Ga1 In1 O4 Zn1 (No. 160), zinc-site iron (Fe_Zn), 1-in-4 replacement | mBEEF (remark: doubtful: it includes the strain energy of another functional's geometry) | ΔE_sub: 0.92 eV